c-Si, Mn at an interstitial site (Mn_i), charge +1, spin 2, about C3v symmetry; DD-PBE0 on HSE06 geometries; net spin on all the Mn atoms: 3.43 electrons; net spin on all the Si atoms: 0.57 electrons